Simulation summary

According to SG4, alpha-quartz GeO2 (P3_121, No. 152) (-3% (0001) biaxial strain) has a calculated band gap of 3.45 eV. When unstrained GeO2 (hexagonal, quartz type, P3121) is measured, the band gap is 6.6 eV.